Simulation summary

crystal & symmetry & functional & result \\
\hline
CsCoCl3·2H2O & No. 54 & r²SCAN+U & electrons per atom (filled shells, H 1s) 0.4; band centre from the valence band top (filled shells, H 1s) -7.27 eV; electrons per atom (filled shells, Cl 3p) 5.7; band centre from the valence band top (filled shells, Cl 3p) -1.43 eV \\
GaCa5 & No. 123 & r²SCAN & electrons per atom (filled shells, Ga 4s) 1.7; band centre from the Fermi level (filled shells, Ga 4s) -5.73 eV; electrons per atom (filled shells, Ga 4p) 3.1; band centre from the Fermi level (filled shells, Ga 4p) -1.33 eV \\